Calculated properties

At the DFT (r2SCAN) level, MgPbTi2O6 (Pmm2) (remark: doubtful) shows an average electron effective mass of 1.03 m₀.
At the DFT (r2SCAN) level, B₃N₂P (I4̄m2) shows an average electron effective mass of 0.43 m₀.